We ran harmonic transition-state theory on RPBE//rev-vdW-DF2 on the elementary step IrCl(CO)3* → Ir(CO)3* + Cl* on the I-precovered (7.6 per nm²) Si-terminated IrSi(011) surface, axes b < a < c (supercell area of 1.57 nm²) (remark: the saddle has no imaginary mode on a rigid slab; the layer rearranges into a higher form than its reference, and a lower one may exist; may be too fast, as any rise to the separated fragments isn't counted) and found that its base-10 logarithm of the reaction probability per incident gas molecule at 300 °C, if not blocked by the layer is -41.2.
When the reaction CH3CH2OH* → CH3CH2O* + H* on Rh(111) precovered with 2.5 Me-amd per nm² (1.57 nm² cell, Me-amd: N,N'-dimethylacetamidinate) is calculated with harmonic transition-state theory on optB88-vdW//rev-vdW-DF2 (remark: the same calculation in rev-vdW-DF2 missed its lab check on clean surfaces' barriers; any barrier to entering the layer is left out), the base-10 logarithm of the reaction probability per incident gas molecule at 300 °C, if not blocked by the layer is -1.2.
When the reaction Ti(CH3)Cl3* → TiCl3* + CH3* on Si-terminated C54-TiSi2(111) precovered with 5.9 I per nm² (supercell area of 1.36 nm²) is calculated with harmonic transition-state theory on rev-vdW-DF2 (remark: this method missed its lab check on clean surfaces' barriers; the layer has a lower arrangement that the search missed; any barrier to entering the layer is left out; only an estimate, as no saddle converged; may be too fast, as any rise to the separated fragments isn't counted), the base-10 logarithm of the reaction probability per incident gas molecule at 300 °C, if not blocked by the layer is -6.1.
When the reaction Mo(PhMe)2* → Mo(cyclo[C(CH2)CHCHCHCHCH])(PhMe)* + H* on Mo(110) precovered with 1.1 PhMe per nm² (supercell area of 1.75 nm²) is calculated with harmonic transition-state theory on rev-vdW-DF2 (remark: this method missed its lab check on clean surfaces' barriers; the barrier may be far too high, as the path may not begin at the reactant's lowest pose; any barrier to entering the layer is left out; may be too fast, as any rise to the separated fragments isn't counted), the base-10 logarithm of the reaction probability per incident gas molecule at 300 °C, if not blocked by the layer is 0.0.
When the reaction HCOOH* → HCO* + OH* on Ir(111) precovered with 1.9 (EtCp) per nm² (supercell area of 1.61 nm²) is calculated with harmonic transition-state theory on optB88-vdW//rev-vdW-DF2 (remark: the same calculation in rev-vdW-DF2 missed its lab check on clean surfaces' barriers; any barrier to entering the layer is left out), the base-10 logarithm of the reaction probability per incident gas molecule at 300 °C, if not blocked by the layer is -2.0.
We ran harmonic transition-state theory on optB88-vdW//rev-vdW-DF2 on IrCl(CO)3* → IrCl(CO)2* + CO* over IrAl(110) terminated by Al and Ir, C2H5 precoverage 3.9 nm⁻² (supercell area of 1.02 nm²) (remark: the same calculation in rev-vdW-DF2 missed its lab check on clean surfaces' barriers; any barrier to entering the layer is left out; may be too fast, as any rise to the separated fragments isn't counted) and found that its base-10 logarithm of the reaction probability per incident gas molecule at 300 °C, if not blocked by the layer is 0.0.
We ran harmonic transition-state theory on r2SCAN+rVV10//rev-vdW-DF2 on the reaction N2H4* → NH2NH* + H* on Ru(10-15) precovered with 1.8 (EtCp) per nm² (1.69 nm² cell) (remark: the same calculation in rev-vdW-DF2 missed its lab check on clean surfaces' barriers; any barrier to entering the layer is left out) and found that its base-10 logarithm of the reaction probability per incident gas molecule at 300 °C, if not blocked by the layer is 0.0.
When the reaction NiCp(NO)* → Ni(cyclo[CCHCHCHCH])(NO)* + H* on Ni/Si-terminated NiSi(111) precovered with 2.6 N(CH3)2 per nm² (supercell area of 1.16 nm²) is calculated with harmonic transition-state theory on r2SCAN+rVV10//rev-vdW-DF2 (remark: the same calculation in rev-vdW-DF2 missed its lab check on clean surfaces' barriers; the layer rearranges into a higher form than its reference, and a lower one may exist; a lower path may have been missed; may be too fast, as any rise to the separated fragments isn't counted), the base-10 logarithm of the reaction probability per incident gas molecule at 300 °C, if not blocked by the layer is 0.0.
We ran harmonic transition-state theory on rev-vdW-DF2 on the reaction Cu(P(CH3)3)(Cp)* → Cu(Cp)* + P(CH3)3* on Al-terminated θ-CuAl2(001) precovered with 6.0 C2H5 per nm² (supercell area of 1.83 nm²) (remark: this method missed its lab check on clean surfaces' barriers; the surface itself rearranges; the layer rearranges into a higher form than its reference, and a lower one may exist; the search may have missed a lower arrangement of the layer; getting through the layer probably has a higher barrier; may be too fast, as any rise to the separated fragments isn't counted) and found that its base-10 logarithm of the reaction probability per incident gas molecule at 300 °C, if not blocked by the layer is -17.5.
We ran harmonic transition-state theory on RPBE//rev-vdW-DF2 on the reaction SiH2I2* → SiH2I* + I* on Si-terminated MnP-type RhSi(011) (axes b < a < c) precovered with 8.8 Cl per nm² (1.58 nm² cell) (remark: a lower path may have been missed; any barrier to entering the layer is left out) and found that its base-10 logarithm of the reaction probability per incident gas molecule at 300 °C, if not blocked by the layer is -26.6.
When the reaction SiH4* → SiH3* + H* on Si-terminated CoSi2(111) precovered with 2.7 Me-amd per nm² (1.49 nm² cell, Me-amd: N,N'-dimethylacetamidinate) is calculated with harmonic transition-state theory on r2SCAN+rVV10//rev-vdW-DF2 (remark: the same calculation in rev-vdW-DF2 missed its lab check on clean surfaces' barriers; the layer has a lower arrangement that the search missed; counts from the reactant's rearranged layer), the base-10 logarithm of the reaction probability per incident gas molecule at 300 °C, if not blocked by the layer is -3.1.
We ran harmonic transition-state theory on r2SCAN+rVV10//rev-vdW-DF2 on the reaction SiH3N(CH3)2* → N(CH3)2* + SiH3* on Ni-terminated δ-Ni2Si(100) (axes b < a < c) precovered with 5.7 CO per nm² (supercell area of 1.05 nm²) (remark: the same calculation in rev-vdW-DF2 missed its lab check on clean surfaces' barriers; the layer rearranges into a higher form than its reference, and a lower one may exist; only an estimate, as no saddle converged; may be too fast, as any rise to the separated fragments isn't counted) and found that its base-10 logarithm of the reaction probability per incident gas molecule at 300 °C, if not blocked by the layer is 0.0.
We ran harmonic transition-state theory on optB88-vdW//rev-vdW-DF2 on the reaction Ni(tmeda)Cl2* → Ni(tmeda)Cl* + Cl* on Al/Ni-terminated NiAl(110) precovered with 21.9 Ni per nm² (1.64 nm² cell, tmeda: tetramethylethylenediamine) (remark: the same calculation in rev-vdW-DF2 missed its lab check on clean surfaces' barriers; may be too fast, as any rise to the separated fragments isn't counted; further bonds break past the saddle) and found that its log10 of the reaction probability per gas-surface collision at 300 °C is 0.0.
When the surface reaction SiH2I2(ad) → SiH2I(ad) + I(ad) on the Si termination of tetragonal WSi2(112) in the presence of preadsorbed Si (14.5 atoms per nm²) (supercell area of 1.24 nm²) is calculated with harmonic transition-state theory on rev-vdW-DF2 (remark: this method missed its lab check on clean surfaces' barriers; the barrier may be far too high, as the path may not begin at the reactant's lowest pose; the search may have missed a lower arrangement of the layer), the log10 of the reaction probability per gas-surface collision at 300 °C is -0.7.
We ran harmonic transition-state theory on optB88-vdW//rev-vdW-DF2 on the reaction NiCl2* → NiCl* + Cl* on Si-terminated NiSi2(111) precovered with 8.7 Cl per nm² (1.15 nm² cell) (remark: the same calculation in rev-vdW-DF2 missed its lab check on clean surfaces' barriers; the saddle has no imaginary mode on a rigid slab; the surface itself rearranges; any barrier to entering the layer is left out) and found that its base-10 logarithm of the reaction probability per incident gas molecule at 300 °C, if not blocked by the layer is -3.3.
When the cleavage of SiH2Cl2* into SiHCl2* and H* on the (100) face of Co/Si-terminated CoSi predosed with 3.2 Me-amd per square nanometre (1.56 nm² cell, Me-amd: N,N'-dimethylacetamidinate) is calculated with harmonic transition-state theory on optB88-vdW//rev-vdW-DF2 (remark: the same calculation in rev-vdW-DF2 missed its lab check on clean surfaces' barriers; the layer has a lower arrangement that the search missed; any barrier to entering the layer is left out; only an estimate, as no saddle converged), the base-10 logarithm of the reaction probability per incident gas molecule at 300 °C, if not blocked by the layer is -0.9.